Compound & Space group & System & Theory & Mean atomic volume [Å³/atom] \\
\hline
Mg-Au-Ga compound Mg$_{2}$Au$_{2}$Ga & Immm & (010) plane strained biaxially by +2% & r2SCAN meta-GGA & 19 \\
Al$_{2}$PAs & P3m1 & - & DFT (PBEsol) & 22 \\